Calculated properties

Compound, Symmetry, Method, Result, experiment
cubic BAs, F-43m, HSE06, lattice constant a 4.772 Å; mass density 5.242 g/cm^3; average nearest-neighbor distance 2.066 Å; mean As–neighbor distance (4 nearest neighbors) 2.066 Å, "a = 4.777 Å (cubic, 298 K), density 5.22 g/cm³ (zincblende, 300 K)"
RuTi2Zn, P4/mmm, r²SCAN, lattice constant a 3.088 Å; cell length c 6.217 Å; mass density 7.345 g/cm^3; average nearest-neighbor distance 2.666 Å; mean Ru–neighbor distance (8 nearest neighbors) 2.652 Å, -